We ran r²SCAN on a Ga atom (neighbours O at 1.92, 1.95, 1.98, 2.07, 2.09 and 2.22 Å; nearest metal Zn at 2.97 Å) in InGaZnO4 (amorphous) (pristine, quenched model 6) (remark: not checked against measurements; a learned potential made the glass) and found that its initial-state Ga 1s core-level binding energy shift relative to the Ga average in the defect-free film is 0.15 eV.
We ran r²SCAN on a Ga atom (bonded to 4 O; 3.93 Å from the defect) at an O vacancy holding two H (charge 0; as two H on metals; the missing O was bonded to 2 Ga and 1 Zn; nearest metals Ga at 1.8 Å, Zn at 2.0 Å, Zn at 2.5 Å, Zn at 2.6 Å and Zn at 3.5 Å) in amorphous gallium zinc oxide with an atomic Ga:Zn ratio of 1:2 (remark: not checked against measurements; a learned potential made the glass; includes a lasting rearrangement of the glass; with the core hole its sign may differ) and found that its initial-state Ga 1s core-level binding energy shift relative to the Ga average in the defect-free film is -0.17 eV and its initial-state gallium 1s core-electron binding energy minus that of the same atom without the defect is -0.26 eV.
When a Ga atom (bonded to 5 O; 2.91 Å from the defect) at interstitial H (charge +1; as a hydroxyl; nearest metals In at 2.6 Å, In at 2.7 Å, In at 2.8 Å, Ga at 2.9 Å and In at 3.5 Å) in amorphous indium gallium oxide with an atomic In:Ga ratio of 3:1 is calculated with r²SCAN (remark: not checked against measurements; a learned potential made the glass; without the cell's charged background, about 0.2 eV higher per unit of positive charge; with the core hole its sign may differ), the initial-state Ga 1s core-level binding energy shift relative to the Ga average in the defect-free film is 0.10 eV and the initial-state gallium 1s core-electron binding energy minus that of the same atom without the defect is 0.07 eV.
We ran r²SCAN on a Ga atom (bonded to 4 O; 3.74 Å from the defect) at an O vacancy (charge +2; the missing O was bonded to 1 Ga and 2 Zn; nearest metals Ga at 1.8 Å, Zn at 2.6 Å, Zn at 3.0 Å, Zn at 3.3 Å and Zn at 3.5 Å) in amorphous In-Ga-Zn oxide (In:Ga:Zn = 1:3:6) (remark: not checked against measurements; a learned potential made the glass; includes a lasting rearrangement of the glass; without the cell's charged background, about 0.2 eV higher per unit of positive charge; with the core hole its sign may differ) and found that its initial-state Ga 1s core-level binding energy shift relative to the Ga average in the defect-free film is 0.38 eV and its initial-state gallium 1s core-electron binding energy minus that of the same atom without the defect is 0.38 eV.
We ran r²SCAN on a Ga atom (bonded to 4 O and 1 H; to 5 O without the defect; 2.06 Å from the defect) at interstitial H (charge -1; as H on metal; nearest metals Zn at 1.5 Å, Ga at 2.1 Å, In at 3.3 Å, Zn at 3.4 Å and Ga at 3.5 Å) in amorphous In-Ga-Zn oxide (In:Ga:Zn = 1:2:1) (remark: not checked against measurements; a learned potential made the glass; usually not the lowest form at this charge; includes a lasting rearrangement of the glass; without the cell's charged background, about 0.2 eV higher per unit of positive charge; with the core hole its sign may differ) and found that its initial-state Ga 1s core-level binding energy shift relative to the Ga average in the defect-free film is 0.04 eV and its initial-state gallium 1s core-electron binding energy minus that of the same atom without the defect is 0.34 eV.
We ran r²SCAN on a Ga atom (bonded to 4 O; 3.31 Å from the defect) at interstitial H (charge -1; as H on metal; nearest metals Ga at 1.6 Å, Ga at 2.1 Å, Ga at 2.9 Å, Zn at 3.1 Å and Zn at 3.2 Å) in amorphous gallium zinc oxide with an atomic Ga:Zn ratio of 2:1 (remark: not checked against measurements; a learned potential made the glass; usually not the lowest form at this charge; includes a lasting rearrangement of the glass; without the cell's charged background, about 0.2 eV higher per unit of positive charge; with the core hole its sign may differ) and found that its initial-state Ga 1s core-level binding energy shift relative to the Ga average in the defect-free film is -0.65 eV and its initial-state gallium 1s core-electron binding energy minus that of the same atom without the defect is -0.20 eV.
We ran r²SCAN on a Ga atom (bonded to 5 O; 3.80 Å from the defect) at interstitial H (charge -1; as H on metal; nearest metals In at 2.1 Å, In at 2.2 Å, In at 2.2 Å, In at 2.9 Å and Zn at 2.9 Å) in amorphous In-Ga-Zn oxide (In:Ga:Zn = 5:1:6) (remark: not checked against measurements; a learned potential made the glass; usually not the lowest form at this charge; without the cell's charged background, about 0.2 eV higher per unit of positive charge; with the core hole its sign may differ) and found that its initial-state Ga 1s core-level binding energy shift relative to the Ga average in the defect-free film is -0.29 eV and its initial-state gallium 1s core-electron binding energy minus that of the same atom without the defect is -0.10 eV.
We ran r²SCAN on a Ga atom (bonded to 4 O; 3.26 Å from the defect) at an O vacancy (charge 0; the missing O was bonded to 3 Ga; nearest metals Ga at 1.4 Å, Ga at 1.6 Å, Ga at 3.3 Å, Zn at 3.3 Å and Zn at 3.3 Å) in amorphous In-Ga-Zn-O (In:Ga:Zn = 1:3:2) (remark: not checked against measurements; a learned potential made the glass; with the core hole its sign may differ) and found that its initial-state Ga 1s core-level binding energy shift relative to the Ga average in the defect-free film is -0.11 eV and its initial-state gallium 1s core-electron binding energy minus that of the same atom without the defect is -0.17 eV.
When a Ga atom (bonded to 5 O; 2.60 Å from the defect) at interstitial H (charge +1; as a hydroxyl; nearest metals Zn at 2.4 Å, Zn at 2.4 Å, Zn at 2.5 Å, Ga at 2.6 Å and Ga at 2.7 Å) in amorphous gallium zinc oxide with an atomic Ga:Zn ratio of 1:1 is calculated with r²SCAN (remark: not checked against measurements; a learned potential made the glass; includes a lasting rearrangement of the glass; without the cell's charged background, about 0.2 eV higher per unit of positive charge; with the core hole its sign may differ), the initial-state Ga 1s core-level binding energy shift relative to the Ga average in the defect-free film is -0.23 eV and the initial-state gallium 1s core-electron binding energy minus that of the same atom without the defect is 0.11 eV.
We ran r²SCAN on a Ga atom (bonded to 6 O; 2.55 Å from the defect) at interstitial H (charge -1; as a hydroxyl; nearest metals Ga at 2.3 Å, Ga at 2.5 Å, Ga at 2.6 Å, Ga at 2.9 Å and Ga at 3.2 Å) in Ga2O3 (amorphous) (remark: not checked against measurements; a learned potential made the glass; metals trap two of the electrons, and in HSE06 such forms are almost never as stable as charge +1; includes a lasting rearrangement of the glass; without the cell's charged background, about 0.2 eV higher per unit of positive charge; with the core hole its sign may differ) and found that its initial-state Ga 1s core-level binding energy shift relative to the Ga average in the defect-free film is -0.38 eV and its initial-state gallium 1s core-electron binding energy minus that of the same atom without the defect is 0.12 eV.
We ran r²SCAN on a Ga atom (neighbours O at 1.89, 1.94, 1.94 and 2.20 Å; H at 1.57 Å; nearest metal Ga at 2.86 Å; 1.57 Å from the defect) at an O vacancy holding two H (charge 0; as two H on metals; the missing O was bonded to 1 In and 2 Ga; nearest metals Ga at 2.1 Å, Ga at 2.4 Å, In at 2.5 Å, Ga at 2.9 Å and Ga at 3.3 Å) in amorphous In-Ga-Zn oxide (In:Ga:Zn = 1:4:1) (remark: not checked against measurements; a learned potential made the glass; with the core hole its sign may differ) and found that its initial-state Ga 1s core-level binding energy shift relative to the Ga average in the defect-free film is 0.04 eV and its initial-state gallium 1s core-electron binding energy minus that of the same atom without the defect is -0.16 eV.
When a Ga atom (bonded to 5 O; 3.23 Å from the defect) at an O vacancy holding one H (charge -1; as H on metal; the missing O was bonded to 1 In and 2 Ga; nearest metals Ga at 1.9 Å, Ga at 2.0 Å, In at 2.2 Å, In at 3.1 Å and Ga at 3.2 Å) in amorphous indium gallium oxide with an atomic In:Ga ratio of 1:1 is calculated with r²SCAN (remark: not checked against measurements; a learned potential made the glass; it may ionize in a larger cell; metals trap two of the electrons, and in HSE06 such forms are almost never as stable as charge +1; without the cell's charged background, about 0.2 eV higher per unit of positive charge; with the core hole its sign may differ), the initial-state Ga 1s core-level binding energy shift relative to the Ga average in the defect-free film is 0.14 eV and the initial-state gallium 1s core-electron binding energy minus that of the same atom without the defect is 0.00 eV.
We ran r²SCAN on a Ga atom (bonded to 4 O; 2.42 Å from the defect) at interstitial H (charge -1; as H on metal; nearest metals Ga at 1.6 Å, Ga at 2.4 Å, In at 2.4 Å, Zn at 2.5 Å and Zn at 3.2 Å) in amorphous In-Ga-Zn-O (In:Ga:Zn = 1:1:2) (remark: not checked against measurements; a learned potential made the glass; usually not the lowest form at this charge; without the cell's charged background, about 0.2 eV higher per unit of positive charge; with the core hole its sign may differ) and found that its initial-state Ga 1s core-level binding energy shift relative to the Ga average in the defect-free film is 0.19 eV and its initial-state gallium 1s core-electron binding energy minus that of the same atom without the defect is -0.10 eV.
When a Ga atom (bonded to 4 O; 3.34 Å from the defect) at an O vacancy holding one H (charge +1; as H on metal; the missing O was bonded to 3 In; nearest metals In at 2.1 Å, In at 2.1 Å, In at 2.6 Å, In at 3.3 Å and Zn at 3.5 Å) in amorphous In-Ga-Zn-O (In:Ga:Zn = 2:1:2) is calculated with r²SCAN (remark: not checked against measurements; a learned potential made the glass; without the cell's charged background, about 0.2 eV higher per unit of positive charge; with the core hole its sign may differ), the initial-state Ga 1s core-level binding energy shift relative to the Ga average in the defect-free film is 0.18 eV and the initial-state gallium 1s core-electron binding energy minus that of the same atom without the defect is 0.06 eV.
We ran r²SCAN on a Ga atom (bonded to 4 O; 3.57 Å from the defect) at interstitial H (charge +1; as a hydroxyl; nearest metals Ga at 2.3 Å, Zn at 2.5 Å, Zn at 2.9 Å, In at 3.0 Å and In at 3.1 Å) in amorphous In-Ga-Zn-O (In:Ga:Zn = 2:2:1) (remark: not checked against measurements; a learned potential made the glass; without the cell's charged background, about 0.2 eV higher per unit of positive charge; with the core hole its sign may differ) and found that its initial-state Ga 1s core-level binding energy shift relative to the Ga average in the defect-free film is -0.31 eV and its initial-state gallium 1s core-electron binding energy minus that of the same atom without the defect is 0.07 eV.
We ran r²SCAN on a Ga atom (bonded to 4 O and 1 H; to 5 O without the defect; 1.93 Å from the defect) at an O vacancy holding one H (charge +1; as H on metal; the missing O was bonded to 2 In and 2 Ga; nearest metals Ga at 1.8 Å, Ga at 2.0 Å, In at 2.3 Å, In at 2.4 Å and Ga at 3.4 Å) in amorphous In-Ga-Zn-O (In:Ga:Zn = 4:1:1) (remark: not checked against measurements; a learned potential made the glass; without the cell's charged background, about 0.2 eV higher per unit of positive charge; with the core hole its sign may differ) and found that its initial-state Ga 1s core-level binding energy shift relative to the Ga average in the defect-free film is 0.61 eV and its initial-state gallium 1s core-electron binding energy minus that of the same atom without the defect is 0.63 eV.
We ran r²SCAN on a Ga atom (bonded to 4 O; to 5 O without the defect; 2.30 Å from the defect) at interstitial H (charge +1; as a hydroxyl; nearest metals Ga at 2.3 Å, Ga at 2.4 Å, Ga at 2.5 Å, Ga at 2.5 Å and Ga at 3.1 Å) in amorphous gallium zinc oxide with an atomic Ga:Zn ratio of 5:1 (remark: not checked against measurements; a learned potential made the glass; without the cell's charged background, about 0.2 eV higher per unit of positive charge; with the core hole its sign may differ) and found that its initial-state Ga 1s core-level binding energy shift relative to the Ga average in the defect-free film is 0.29 eV and its initial-state gallium 1s core-electron binding energy minus that of the same atom without the defect is 0.10 eV.
When a Ga atom (bonded to 5 O; 3.48 Å from the defect) at an O vacancy holding two H (charge +2; as one H on metal and a hydroxyl; the missing O was bonded to 1 In and 2 Ga; nearest metals Ga at 1.8 Å, In at 2.1 Å, Ga at 2.2 Å, In at 3.3 Å and Ga at 3.6 Å) in amorphous In-Ga oxide (In:Ga = 1:2) is calculated with r²SCAN (remark: not checked against measurements; a learned potential made the glass; the structure isn't a minimum in HSE06; without the cell's charged background, about 0.2 eV higher per unit of positive charge; with the core hole its sign may differ), the initial-state Ga 1s core-level binding energy shift relative to the Ga average in the defect-free film is 0.35 eV and the initial-state gallium 1s core-electron binding energy minus that of the same atom without the defect is 0.16 eV.
We ran r²SCAN on a Ga atom (bonded to 4 O; 3.79 Å from the defect) at interstitial H (charge -1; as a hydroxyl; nearest metals In at 2.5 Å, Zn at 2.6 Å, Ga at 2.6 Å, In at 2.6 Å and In at 3.0 Å) in amorphous In-Ga-Zn-O (In:Ga:Zn = 2:1:1) (remark: not checked against measurements; a learned potential made the glass; it may ionize in a larger cell; metals trap two of the electrons, and in HSE06 such forms are almost never as stable as charge +1; includes a lasting rearrangement of the glass; without the cell's charged background, about 0.2 eV higher per unit of positive charge; with the core hole its sign may differ) and found that its initial-state Ga 1s core-level binding energy shift relative to the Ga average in the defect-free film is 0.01 eV and its initial-state gallium 1s core-electron binding energy minus that of the same atom without the defect is -0.31 eV.
We ran r²SCAN on a Ga atom (bonded to 4 O; 2.39 Å from the defect) at interstitial H (charge -1; as a hydroxyl; nearest metals Ga at 2.4 Å, Zn at 2.5 Å, Zn at 2.5 Å, Zn at 2.6 Å and Zn at 3.0 Å) in amorphous gallium zinc oxide with an atomic Ga:Zn ratio of 1:5 (remark: not checked against measurements; a learned potential made the glass; it may ionize in a larger cell; metals trap two of the electrons, and in HSE06 such forms are almost never as stable as charge +1; includes a lasting rearrangement of the glass; without the cell's charged background, about 0.2 eV higher per unit of positive charge; with the core hole its sign may differ) and found that its initial-state Ga 1s core-level binding energy shift relative to the Ga average in the defect-free film is 0.08 eV and its initial-state gallium 1s core-electron binding energy minus that of the same atom without the defect is -0.05 eV.
We ran r²SCAN on a Ga atom (bonded to 4 O; 3.42 Å from the defect) at interstitial H (charge -1; as H on metal; nearest metals In at 2.0 Å, In at 2.0 Å, In at 2.3 Å, Zn at 3.0 Å and Zn at 3.0 Å) in amorphous In-Ga-Zn-O (In:Ga:Zn = 4:2:3) (remark: not checked against measurements; a learned potential made the glass; usually not the lowest form at this charge; includes a lasting rearrangement of the glass; without the cell's charged background, about 0.2 eV higher per unit of positive charge; with the core hole its sign may differ) and found that its initial-state Ga 1s core-level binding energy shift relative to the Ga average in the defect-free film is -0.04 eV and its initial-state gallium 1s core-electron binding energy minus that of the same atom without the defect is -0.03 eV.
When a Ga atom (bonded to 4 O; 3.74 Å from the defect) at an O vacancy holding one H (charge -1; as H on metal; the missing O was bonded to 3 Ga; nearest metals Ga at 2.1 Å, Ga at 2.2 Å, Ga at 2.3 Å, Ga at 3.1 Å and Ga at 3.7 Å) in amorphous indium gallium oxide with an atomic In:Ga ratio of 1:5 is calculated with r²SCAN (remark: not checked against measurements; a learned potential made the glass; metals trap two of the electrons, and in HSE06 such forms are almost never as stable as charge +1; includes a lasting rearrangement of the glass; without the cell's charged background, about 0.2 eV higher per unit of positive charge; with the core hole its sign may differ), the initial-state Ga 1s core-level binding energy shift relative to the Ga average in the defect-free film is -0.03 eV and the initial-state gallium 1s core-electron binding energy minus that of the same atom without the defect is 0.04 eV.
When a Ga atom (bonded to 4 O; 2.91 Å from the defect) at an O vacancy holding two H (charge 0; as two H on metals; the missing O was bonded to 2 In and 2 Zn; nearest metals Zn at 1.9 Å, In at 2.2 Å, Zn at 2.5 Å, In at 2.5 Å and Zn at 3.0 Å) in amorphous In-Ga-Zn-O (In:Ga:Zn = 3:1:1) is calculated with r²SCAN (remark: not checked against measurements; a learned potential made the glass; with the core hole its sign may differ), the initial-state Ga 1s core-level binding energy shift relative to the Ga average in the defect-free film is 0.24 eV and the initial-state gallium 1s core-electron binding energy minus that of the same atom without the defect is 0.12 eV.
When a Ga atom (bonded to 4 O; 3.96 Å from the defect) at an O vacancy holding one H (charge +1; as H on metal; the missing O was bonded to 1 In, 2 Ga and 1 Zn; nearest metals Ga at 2.0 Å, Ga at 2.2 Å, Zn at 2.2 Å, In at 2.6 Å and Ga at 2.9 Å) in amorphous In-Ga-Zn-O (In:Ga:Zn = 2:3:1) is calculated with r²SCAN (remark: not checked against measurements; a learned potential made the glass; includes a lasting rearrangement of the glass; without the cell's charged background, about 0.2 eV higher per unit of positive charge; with the core hole its sign may differ), the initial-state Ga 1s core-level binding energy shift relative to the Ga average in the defect-free film is -0.31 eV and the initial-state gallium 1s core-electron binding energy minus that of the same atom without the defect is 0.24 eV.